Calculations on AlHCl adsorbate on Al/Cu-terminated θ-phase CuAl$_{2}$(101) with rev-vdW-DF2 yield a closest Al(ads)–Cu(surf) contact of 2.38 Å, a shortest bond between an Al atom of the adsorbate and an Al atom of the surface of 2.74 Å, a closest H(ads)–Al(surf) contact of 1.80 Å, an adsorbate Al–Cl bond length of 2.12 Å and an adsorbate Al–H bond length of 1.70 Å.